First-principles data

FeRhPd [P4/nmm, No. 129], (100) surface plane, 5.4 Å thick by hybrid DFT (HSE06) → density of states within about 0.2 eV of the Fermi level 0.265 states/eV per atom, spin polarisation near the Fermi level -23.45 %, largest spin moment on one atom 3.581 μB
Bi2O2BrI, neutral bismuth vacancy defect (site 1 of 2) in a sheet, 24-atom simulation cell, with respect to the elemental phases by DFT (r2SCAN) (remark: doubtful) → formation energy 5.71 eV